Calculations on a (0001)-oriented Co2Ga2Sn surface [P-3m1, no. 164] (9.7 Å film) with GGA-PBEsol yield a theoretical band gap of 0.00 eV.